Simulation summary

Compound  Symmetry  System  measured  Functional  Theoretical energy gap [eV]
In3GaSe4  I422  -  -  GGA-PBEsol  0.00
zinc-blende cadmium selenide  F-43m, #216  -  band gap 1.7 eV (zincblende, 300 K)  GGA-PBEsol  0.44
titanium orthosilicate (TiSiO4)  P2, #3  +1.5% [100]/[001] shear strain  -  B3LYP  6.02
ZrTiNb2N4  R3m, #160  +1% isotropic strain within the (0001) plane  -  optB88-vdW  0.00